Computed values

Task: estimate the RPBE on rescaled r²SCAN geometries result for a free-standing 0.73 nm diameter [0001] nanowire of Os (space group P63/mmc) (13 atoms per repeat) (remark: functionals differ widely on its moments).
Answer: highest atom-resolved magnetic moment 0.06 Bohr magnetons, lowest signed atom-resolved magnetic moment (positive along the largest moment) -0.01 Bohr magnetons and sum of local magnetic moments per 13-atom cell 0.23 Bohr magnetons

Task: estimate the r²SCAN+rVV10 result for titanium-doped tetragonal-phase ZrO$_{2}$ (P42/nmc), doping level 6.25% of cation sites (stress-free, Zr$_{30}$Ti$_{2}$O$_{64}$ SQS supercell, one configuration).
Answer: ECN of Ti 4.2, mean bond length at Ti sites 1.889 Å, ECN of Zr 6.6, mean bond length at Zr sites 2.148 Å, ECN of O 3.1 and mean bond length at O sites 2.127 Å

Q: What does transition-state theory on r²SCAN+rVV10 give for the reaction N-H* + HfI4 → N-HfI3* + HI at a full inhibitor layer of acetylacetone (enol) (bound by Hacac + NH2* → C5H7O2* + NH3; 3.4 per nm²), less one molecule per cell, on amorphous Si3N4 with 4.3 NH2 and 4.3 NH per nm² (1.16 nm² cell, gas at 10 Pa) (remark: not checked against measurements; from a constrained structure, not a true saddle; its edge-sharing tetrahedra may be unusually reactive; one patch of a glass that a learned potential made; the slab has a lower form; with estimated vibrations)?
A: The base-10 logarithm of the Arrhenius A factor for reaction from the adsorbed precursor state in s⁻¹ at 250 °C is 11.5 and the decadic logarithm of the rate coefficient in s⁻¹ for reaction out of the adsorbed state at 250 °C is -18.2.

Task: estimate the B2GP-PLYP-D3(BJ)//ωB97X-D3(BJ) result for the gas-phase dissociation ZnEtPh → ZnEt + Ph (remark: not checked against measurements).
Answer: ΔE$_{diss}$(0 K) 3.51 eV

Q: What does HSE06 on r²SCAN geometries give for Be_In at the (111) CTB in cubic indium arsenide (InAs) (space group F-43m) (rotation-type twin, total supercell charge -1) (remark: not checked against measurements)?
A: The dopant segregation energy at the site closest to the fault plane, taken from the side of the polar fault with the lower dopant energy, negative values meaning segregation is favored is 0.035 eV and the dopant segregation energy at the most favorable site near the fault, taken from the side of the polar fault with the lower dopant energy, negative values meaning segregation is favored is 0.001 eV.

Q: What does detailed balance with unit sticking on rev-vdW-DF2 give for CH$_{3}$CN on Ir(111) (remark: this method missed its lab check on binding energies)?
A: The lg(k$_{des}$/s⁻¹) at T = 200 °C is 3.3, the lg(k$_{des}$/s⁻¹) at T = 300 °C is 5.7 and the lg(k$_{des}$/s⁻¹) at T = 400 °C is 7.3.

Q: What does DLPNO-CCSD(T)/CBS//B3LYP-D4 plus ωB97M-V/SMD solvation give for the aqueous cleavage of the Si-H bond of Si(SiH3)3-H (a cluster model of silicon) by F⁻ (3 further explicit waters, etchant at 1 mol/L, direct path with no adduct) (remark: this method missed its lab check)?
A: The relative Gibbs energy of the pre-reactive complex (25 °C, separated reactants as zero) is 36.5 kJ mol⁻¹, the ΔG(separated reactants → TS) at 25 °C for Si–H rupture accompanied by Si–F formation and H transfer is 140.4 kJ mol⁻¹ and the free energy of the product complex with respect to the isolated reactants at 25 °C is 15.8 kJ mol⁻¹.

Task: estimate the ωB97X-D3(BJ) result for gaseous WCp (name: (cyclopentadienyl)tungsten) (remark: a ground state's spin is unsure; a structure keeps a stray imaginary mode).
Answer: net atomic charge of tungsten in the Hirshfeld scheme 0.13 e, net Hirshfeld charge on the C₅H₅ ligand -0.14 e, Hirshfeld atomic spin population of tungsten 2.71 and Hirshfeld spin density on the cyclopentadienyl ligand 0.28

Task: estimate the optB88-vdW//r²SCAN+rVV10 result for the reaction EtI → I* + C2H5* (EtI = iodoethane) on amorphous HfO$_{2}$ with 6.7×10¹⁴ OH/cm² (supercell area of 1.19 nm²) (remark: r2SCAN+rVV10 missed its lab check on barriers; one patch of a glass that a learned potential made).
Answer: activation energy E$_{a}$ referenced to the adsorbed state 1.11 eV and transition-state energy referenced to the reactants at infinite separation 0.22 eV

Q: What does RPBE//rev-vdW-DF2 give for SiCl$_{2}$ adsorbed on Si-terminated IrSi(011) (axes b < a < c) (remark: the same calculation in rev-vdW-DF2 missed its lab check; some starts fell apart, so it may be short-lived)?
A: The chemisorption or physisorption energy (negative if bound) is -2.25 eV and the E$_{f}$ [HCl(g)/SiH$_{4}$(g)/H$_{2}$(g) reference] is -2.33 eV.

Task: estimate the r²SCAN + transition-state theory with a kT/h prefactor result for an N dangling bond bonded to three Ga, close to the interface of SiO$_{2}$ on polar GaN faces (1.0 Å into the GaN from interface 2, the N face, (000-1), of GaN against SiO2, total charge 0, reaction: among the atoms of N-H + H′2, a step that breaks H-H and forms N-H and Si-H) (remark: one path at one site in one model; a more direct path may be much lower; not checked against measurements).
Answer: lg(k$_{f}$/s⁻¹), ZPE-corrected, at 125 °C 2.1, lg(k$_{f}$/s⁻¹), ZPE-corrected, at 400 °C 6.8, log10 k$_{r}$ (s⁻¹, ZPE-corrected, T = 125 °C) 5.6 and log10 k$_{r}$ (s⁻¹, ZPE-corrected, T = 400 °C) 8.8

Task: estimate the rev-vdW-DF2 result for orthorhombic palladium(II) fluoride (PdF$_{2}$) (space group Pbca) (remark: open d shells are described poorly without a U).
Answer: energy of a P42/mnm polymorph relative to this structure 0.005 eV atom⁻¹